Calculated properties

HSE06 predicts that Ac2CuAlO6 in P4/mmm has a max abs(m) in Cu atomic spheres of 1.01 μ_B and a max abs(m) in O atomic spheres of 0.11 μ_B. r2SCAN predicts that ScCoAl4 in Cmcm has a V_zz(Sc) of 2.57 ×10²¹ V/m², an EFG asymmetry parameter η at the Sc site of 0.17, a magnitude of e²qQ/h at the Sc site of 13.7 MHz, a highest pure quadrupole resonance frequency of scandium of 2.92 MHz, a V_zz(Co) of 2.92 ×10²¹ V/m² and an EFG asymmetry parameter η at the Co site of 0.00. r²SCAN+rVV10 predicts that BaPtAuSb2 in P21/m has a ρ of 10.3 g/cm3. r2SCAN predicts that Fe7Al12 in P-1 has a magnetic moment per atom of 0.00 μB per atom.